First-principles data

The etch step (*O)3SiF + HF(g) + HF(g) → (*O)2SiF2 + *OH + HF(g) (HF breaking the Si-O back bond, with a second HF as the proton's relay) on α-cristobalite SiO2(101) with a single-silanol density of 4.9 × 10^14 cm⁻² (surface unit cell of 1.63 nm²) was studied in transition-state theory on RPBE//r2SCAN+rVV10 (remark: r2SCAN+rVV10 missed its lab check on barriers), where its log10 of the rate constant (s⁻¹) from the adsorbed state at 25 °C equals -13.0, its log10 of the rate constant (s⁻¹) from the adsorbed state at 250 °C equals -2.3 and its log10 of the rate constant (s⁻¹) from the adsorbed state at 600 °C equals 3.3.